Relaxed structures from a DFT study of interstitial H in amorphous In-Sn-Zn oxide (In:Sn:Zn = 4:1:1)

They can include metastable forms and reference structures, such as a clean host or a free molecule. Learned potentials proposed many of the starting structures, and made any amorphous part.

A periodic cell (HIn40O90Sn10Zn10, charge -1), relaxed in r2SCAN:
151
Lattice="12.4698 0 0 0 12.4698 0 0 0 12.4698" pbc="T T T"
In 8.676 2.239 0.09
O 3.458 0.838 0.179
O 1.567 7.128 0.227
O 7.426 6.709 0.332
O 12.089 9.475 0.277
In 5.619 1.155 0.426
O 12.177 4.668 0.611
In 3.611 6.079 0.569
In 10.265 5.588 0.708
O 5.192 4.611 0.9
Zn 1.727 0.026 0.995
O 9.444 11.239 0.959
In 0.041 2.735 1.305
Sn 7.322 11.142 1.337
O 7.553 0.694 1.369
O 10.36 2.199 1.431
O 6.518 9.268 1.404
In 10.357 9.251 1.424
O 2.292 3.002 1.536
O 5.251 11.567 1.476
O 7.759 3.521 1.605
Sn 4.483 9.557 1.584
O 2.484 9.19 1.824
O 11.223 7.287 1.853
O 0.076 0.612 1.994
O 4.781 7.428 1.999
In 10.517 0.084 2.216
Sn 6.961 7.462 2.211
In 0.81 7.149 2.251
O 5.385 1.885 2.447
O 2.451 5.79 2.505
O 8.895 7.994 2.475
O 9.765 5.147 2.65
Sn 6.075 3.874 2.657
O 2.455 12.014 2.756
Zn 4.194 0.317 2.915
O 10.659 10.56 3.145
In 9.25 3.183 3.161
O 6.791 5.755 3.307
O 0.58 2.976 3.429
Sn 2.561 3.675 3.385
O 7.461 11.171 3.401
O 4.311 9.835 3.619
In 7.13 0.915 3.742
O 9.405 0.963 3.724
O 4.431 4.382 3.694
Sn 10.196 6.823 3.653
O 0.617 8.65 3.693
In 4.003 6.557 3.822
In 2.234 10.035 3.788
In 1.022 0.78 3.937
O 12.101 6.056 4.073
O 7.302 3.09 4.203
O 6.778 8.289 4.214
O 2.922 1.793 4.381
Zn 12.102 4.125 4.617
In 8.995 10.366 4.576
O 5.31 12.442 4.587
O 10.404 3.262 4.906
O 10.021 8.518 4.865
In 11.833 9.807 4.91
In 5.892 10.177 4.861
O 0.873 11.251 4.873
O 2.156 4.718 5.095
O 2.757 7.759 5.071
In 7.121 6.47 5.341
O 9.323 6.055 5.417
In 0.977 6.678 5.57
O 12.334 1.206 5.726
O 4.998 6.356 5.654
O 7.855 1.014 5.778
In 10.152 1.228 5.812
O 10.473 11.241 5.82
Sn 4.142 0.992 5.943
O 5.214 2.657 6.202
O 7.545 10.57 6.162
O 3.027 11.709 6.274
Zn 4.806 4.55 6.444
O 12.126 8.2 6.396
In 7.303 2.95 6.515
Zn 10.291 4.487 6.577
O 12.43 4.67 6.59
In 1.877 3.617 6.88
In 10.041 7.579 6.852
O 5.321 9.493 6.948
In 1.025 12.396 6.919
O 6.809 4.945 7.04
In 3.808 7.627 6.951
O 2.535 1.649 7.137
O 7.554 7.439 7.203
O 9.29 3.005 7.261
O 5.175 0.024 7.546
In 7.31 12.456 7.451
O 1.673 6.758 7.632
O 9.61 0.34 7.807
O 3.5 4.556 7.823
O 2.791 9.261 7.784
O 9.336 9.236 7.861
Sn 7.29 9.325 7.895
O 0.165 10.692 7.854
Sn 3.957 10.867 7.904
In 10.504 10.948 7.966
O 10.551 5.848 8.113
In 0.852 8.682 8.171
O 7.156 1.871 8.588
In 0.301 5.437 8.635
O 4.806 6.873 8.606
Sn 6.727 6.232 8.718
O 0.139 0.62 8.902
O 1.221 3.513 8.907
H 11.054 7.172 8.89
O 7.629 11.044 8.94
Zn 3.059 1.55 8.983
O 11.45 8.056 9.026
In 9.21 1.907 9.123
O 2.733 12.065 9.24
O 6.769 8.367 9.681
O 4.71 10.265 9.688
O 10.658 3.257 9.774
In 3.926 5.101 9.802
Zn 5.865 2.192 9.99
In 12.449 2.318 9.999
O 6.043 4.761 10
O 8.28 6.323 9.958
In 0.613 11.371 9.979
In 9.931 5.167 10.093
O 10.938 10.814 10.107
O 3.943 2.719 10.156
Zn 4.805 8.391 10.334
O 0.984 9.254 10.275
Zn 6.307 11.229 10.3
O 5.405 0.35 10.886
O 9.288 0.921 11.011
In 11.313 8.708 10.968
O 4.296 6.796 11.214
In 3.665 11.646 11.196
Zn 7.97 7.877 11.253
In 9.287 11.271 11.265
O 10.959 6.533 11.394
O 2.622 4.753 11.541
In 0.63 5.673 11.47
O 6.699 2.614 11.735
O 9.417 9.032 11.824
O 7.342 10.91 11.828
O 0.797 2.045 11.853
O 9.049 4.339 11.882
O 1.621 11.419 11.858
In 2.824 2.732 12.009
In 6.867 4.791 12.023
O 3.909 9.675 12.101
In 1.702 9.264 12.316

A periodic cell (HIn40O90Sn10Zn10, charge -1), relaxed in HSE06:
151
Lattice="12.4698 0 0 0 12.4698 0 0 0 12.4698" pbc="T T T"
In 8.672 2.246 0.096
O 3.469 0.845 0.162
O 1.564 7.134 0.245
O 7.371 6.726 0.319
O 12.091 9.463 0.272
In 5.624 1.145 0.43
O 12.18 4.641 0.585
In 3.621 6.083 0.572
In 10.299 5.572 0.714
O 5.21 4.632 0.907
Zn 1.72 0.041 0.979
O 9.449 11.24 0.975
In 0.036 2.725 1.306
Sn 7.322 11.142 1.34
O 7.552 0.685 1.364
O 10.351 2.193 1.436
In 10.364 9.239 1.425
O 6.514 9.276 1.428
O 2.288 2.985 1.54
O 5.261 11.564 1.482
O 7.763 3.515 1.618
Sn 4.488 9.563 1.585
O 2.495 9.222 1.802
O 11.241 7.284 1.869
O 0.058 0.612 2.003
O 4.772 7.434 2.013
In 10.507 0.084 2.231
Sn 6.954 7.458 2.204
In 0.824 7.162 2.272
O 5.399 1.89 2.435
O 2.448 5.79 2.501
O 8.897 7.956 2.451
O 9.795 5.137 2.646
Sn 6.08 3.873 2.654
O 2.448 12.045 2.739
Zn 4.195 0.336 2.922
O 10.654 10.553 3.139
In 9.248 3.186 3.166
O 6.792 5.754 3.302
O 0.58 2.968 3.421
Sn 2.561 3.653 3.384
O 7.477 11.175 3.399
Sn 10.198 6.815 3.645
O 4.295 9.851 3.619
O 9.407 0.97 3.735
O 4.421 4.371 3.662
O 0.651 8.683 3.677
In 2.223 10.093 3.729
In 7.131 0.914 3.75
In 3.995 6.526 3.825
In 1.013 0.787 3.936
O 12.101 6.076 4.092
O 7.299 3.078 4.198
O 6.777 8.284 4.198
O 2.923 1.778 4.374
Zn 12.115 4.13 4.615
In 9.004 10.358 4.577
O 5.306 12.457 4.593
O 10.037 8.511 4.836
In 5.894 10.165 4.841
O 10.408 3.273 4.903
In 11.846 9.806 4.893
O 0.876 11.262 4.854
O 2.14 4.668 5.091
O 2.748 7.671 5.093
In 7.116 6.477 5.332
O 9.316 6.073 5.409
O 5.009 6.343 5.646
In 0.966 6.654 5.607
O 12.315 1.182 5.722
O 7.851 1.015 5.786
In 10.144 1.25 5.817
O 10.48 11.201 5.819
Sn 4.134 0.997 5.948
O 7.539 10.554 6.138
O 5.21 2.654 6.218
O 3.006 11.738 6.308
O 12.131 8.213 6.393
In 7.295 2.943 6.525
Zn 4.821 4.555 6.498
Zn 10.289 4.489 6.587
O 12.439 4.692 6.596
In 10.059 7.583 6.826
In 1.881 3.64 6.907
In 3.816 7.628 6.939
O 5.318 9.502 6.932
In 1.015 12.408 6.923
O 2.533 1.675 7.13
O 6.814 4.937 7.061
O 7.528 7.436 7.191
O 9.284 2.99 7.25
In 7.291 12.448 7.436
O 5.168 0.015 7.528
O 1.643 6.771 7.66
O 9.63 0.333 7.797
O 9.329 9.223 7.831
O 2.795 9.26 7.762
O 3.489 4.581 7.852
Sn 7.284 9.317 7.869
O 0.158 10.713 7.864
Sn 3.956 10.865 7.904
In 10.494 10.93 7.957
O 10.558 5.866 8.116
In 0.855 8.702 8.169
O 7.16 1.85 8.592
O 4.816 6.883 8.59
In 0.292 5.458 8.657
Sn 6.733 6.243 8.718
O 0.204 0.643 8.933
O 1.184 3.533 8.904
H 11.05 7.2 8.883
O 7.598 11.03 8.896
Zn 3.036 1.532 8.981
O 11.457 8.072 9.034
In 9.206 1.885 9.114
O 2.755 12.048 9.25
O 6.781 8.361 9.66
O 4.71 10.255 9.677
O 10.629 3.25 9.776
In 3.93 5.112 9.822
O 8.291 6.316 9.938
Zn 5.86 2.138 10.01
In 12.432 2.341 10.004
O 6.035 4.814 10.026
In 0.611 11.374 9.982
In 9.939 5.174 10.104
O 10.929 10.829 10.104
O 3.936 2.693 10.16
Zn 4.806 8.371 10.291
O 0.983 9.267 10.273
Zn 6.322 11.179 10.312
O 5.428 0.312 10.911
O 9.28 0.929 11.017
In 11.316 8.708 10.972
O 4.229 6.814 11.2
Zn 7.985 7.87 11.249
In 3.671 11.642 11.196
In 9.316 11.288 11.301
O 10.955 6.532 11.407
In 0.649 5.678 11.482
O 2.637 4.743 11.558
O 6.696 2.615 11.746
O 0.788 2.056 11.848
O 9.435 9.031 11.831
O 7.377 10.898 11.836
O 1.623 11.42 11.849
O 9.047 4.354 11.896
In 2.813 2.727 12.008
In 6.87 4.793 12.03
O 3.912 9.699 12.111
In 1.705 9.266 12.308

A periodic cell (In40O90Sn10Zn10), relaxed in r2SCAN:
150
Lattice="12.4698 0 0 0 12.4698 0 0 0 12.4698" pbc="T T T"
In 8.72 2.222 0.032
O 1.709 7.17 0.033
O 3.496 0.835 0.184
O 7.444 6.718 0.32
O 12.188 9.148 0.285
In 5.664 1.174 0.412
In 3.705 6.112 0.553
In 10.318 5.542 0.717
O 12.216 4.635 0.762
O 5.22 4.594 0.871
O 9.486 11.16 0.906
Zn 1.787 0.03 1.061
O 7.594 0.647 1.296
In 0.011 2.666 1.305
Sn 7.356 11.105 1.281
O 10.353 2.152 1.4
O 6.527 9.249 1.393
In 10.379 9.152 1.351
O 5.281 11.55 1.365
O 2.241 2.91 1.57
O 7.736 3.486 1.582
Sn 4.495 9.54 1.556
O 2.433 9.25 1.812
O 0.072 0.583 2.007
O 11.28 7.2 1.969
In 0.891 7.479 1.962
O 4.767 7.461 1.985
In 10.502 0.032 2.2
Sn 6.979 7.453 2.199
O 5.418 1.828 2.448
O 2.392 5.911 2.411
O 8.912 7.995 2.487
Sn 6.046 3.848 2.65
O 9.706 5.143 2.634
O 2.497 12.143 2.841
Zn 4.33 0.138 2.865
In 9.235 3.165 3.119
O 10.649 10.482 3.091
Sn 2.413 3.836 3.307
O 6.67 5.768 3.289
O 7.447 11.155 3.366
O 0.494 3.055 3.459
O 4.358 10.047 3.517
O 4.337 4.371 3.574
In 7.142 0.895 3.711
O 9.38 0.948 3.681
Sn 10.171 6.766 3.713
O 0.629 8.559 3.74
In 4.002 6.515 3.802
In 2.296 10.045 3.855
In 1.015 0.845 3.953
O 7.265 3.081 4.195
O 6.75 8.302 4.199
In 8.944 10.233 4.512
O 5.296 0.004 4.619
O 11.814 5.995 4.65
O 2.719 2.071 4.691
O 0.883 11.245 4.815
O 10.329 3.225 4.89
Zn 12.087 4.037 4.893
O 2.947 8.024 4.939
O 10.016 8.463 4.917
In 11.796 9.881 4.855
In 5.882 10.166 4.878
O 2.112 5.002 4.97
In 7.039 6.481 5.343
In 1.044 7.033 5.268
O 9.11 6.043 5.359
O 12.263 1.144 5.684
O 4.931 6.297 5.67
O 7.8 0.964 5.75
In 10.089 1.197 5.792
O 10.382 11.221 5.763
Sn 4.115 1.007 5.963
O 7.57 10.506 6.169
O 5.118 2.714 6.262
O 3 11.732 6.288
Zn 9.853 4.471 6.374
O 12.146 8.418 6.391
In 7.208 2.893 6.498
In 2.131 3.561 6.549
Zn 4.834 4.625 6.728
O 0.152 3.999 6.839
In 1.029 0.044 6.947
In 10.157 7.546 6.917
In 3.823 7.666 6.92
O 5.316 9.502 6.935
O 6.801 4.918 7.094
O 9.189 2.901 7.21
O 7.527 7.435 7.197
O 2.559 1.65 7.291
O 1.709 6.844 7.308
In 7.305 12.411 7.434
O 5.161 0.033 7.559
O 9.608 0.303 7.791
O 10.454 5.652 7.823
O 2.824 9.259 7.834
O 3.363 4.476 7.945
Sn 7.343 9.292 7.901
O 0.174 10.845 7.885
Sn 3.97 10.868 7.916
In 10.503 10.923 7.903
O 9.419 9.151 7.991
In 0.129 5.681 8.084
In 0.862 8.782 8.133
O 4.816 6.785 8.543
O 7.117 1.816 8.573
Sn 6.778 6.244 8.748
O 0.314 0.85 8.949
O 7.661 11.011 8.926
O 11.855 7.544 8.985
Zn 3.221 1.437 9.055
In 9.174 1.859 9.104
O 2.768 12.017 9.286
O 6.782 8.311 9.673
O 4.769 10.27 9.688
O 10.56 3.209 9.783
O 0.59 4.605 9.781
In 0.024 2.599 9.913
In 3.976 5.117 9.854
O 8.406 6.351 9.903
Zn 5.89 2.205 9.992
O 6.1 4.78 10.03
In 10.048 5.186 9.993
In 0.596 11.511 9.992
O 10.988 10.769 10.064
O 3.954 2.726 10.19
O 0.982 9.385 10.223
Zn 4.84 8.413 10.316
Zn 6.359 11.246 10.304
In 11.429 8.543 10.791
O 5.443 0.348 10.883
O 9.245 0.842 10.977
O 4.361 6.819 11.186
Zn 8.015 7.858 11.235
In 9.333 11.194 11.212
In 3.704 11.653 11.221
O 11.171 6.38 11.379
O 2.723 4.749 11.624
In 0.72 5.521 11.643
O 6.744 2.611 11.709
O 9.568 8.912 11.735
O 0.794 2.168 11.781
O 7.403 10.738 11.781
O 9.104 4.357 11.865
O 1.617 11.475 11.89
In 2.837 2.717 12.049
In 6.941 4.77 12.053
O 3.918 9.673 12.086
In 1.759 9.325 12.188
